spinel CdIn2O4 (Fd-3m) by DFT (PBE) -> E_form -1.43 eV/atom
S4SnW (Imma) by r2SCAN meta-GGA -> E_form -0.51 eV/atom
Cd6SSe4Te (Cm) by PET-MAD-S 1.6 (machine-learned potential) -> E_form -0.73 eV/atom
RuCuAl4 (I422) by PET-OMat-S (machine-learned potential) -> E_form -0.32 eV/atom
Ge6SiSn5 (P31m) by DFT (PBEsol) -> E_form 0.05 eV/atom
NbV (Pm-3m) by PET-OMat-S (machine-learned potential) -> E_form 0.06 eV/atom
AsHg2I (R3m) by DFT (PBE) (remark: doubtful: it includes the strain energy of another functional's geometry) -> E_form -0.23 eV/atom
S3W (P4/ncc), two-dimensional (2D) nanosheet, 1 layer by DFT-LDA (remark: doubtful: it includes the strain energy of another functional's geometry) -> E_form -0.40 eV/atom
Tl4BrCl3 (Pm-3m) by DFT (PBEsol) -> E_form -0.93 eV/atom
AlGaNP (P3m1) by PET-OMat-S (machine-learned potential) -> E_form -0.51 eV/atom
Al5In2 (R-3m) by MACE-MPA-0 (machine-learned potential) -> E_form 0.14 eV/atom
SnS2 (Fd-3m) by PBE+D3 (remark: doubtful: it includes the strain energy of another functional's geometry) -> E_form -0.49 eV/atom [lab value: SnS2 (P-3m1): formation enthalpy -167 kJ/mol (298 K)]